Simulation summary

[r2SCAN meta-GGA] In2NAs in #1, neutral As monovacancy (VAs) (site 1 of 3), 24-atom cell, from the pure elements: energy of formation = 1.69 eV